Simulation summary

Task: estimate the r²SCAN+rVV10 result for 1T-platinum(IV) selenide.
Answer: lattice vibrational free energy at 50 K 30 meV/atom, lattice vibrational free energy at 100 K 26 meV/atom, lattice vibrational free energy at 200 K 7 meV/atom, lattice vibrational free energy at 298 K -23 meV/atom, lattice vibrational free energy at 600 K -157 meV/atom and lattice vibrational free energy at 1000 K -396 meV/atom

Q: What does DFT-r2SCAN give for Mn5Si2 in P41212?
A: The lattice vibrational free energy at 50 K is 42 meV/atom, the lattice vibrational free energy at 100 K is 40 meV/atom, the lattice vibrational free energy at 200 K is 28 meV/atom, the lattice vibrational free energy at 298 K is 5 meV/atom, the lattice vibrational free energy at 600 K is -104 meV/atom and the lattice vibrational free energy at 1000 K is -308 meV/atom.